Simulation summary

amorphous InGaZnO4 quenched at 3 K/ps, O atom (bonded to 4 In and 1 Zn at 2.14 to 2.42 Å), defect-free, quenched sample 4
functional: r2SCAN
remark: such values missed their lab check; a learned potential made the glass
¹⁷O quadrupole coupling constant (C_Q): -2.33 MHz
electric field gradient asymmetry parameter: 0.83